HSE06 predicts that Mg2Y2LuIn (P-3m1) ((0001) in-plane biaxial strain of -0.75%) has a volume of 26.1 Å³/atom.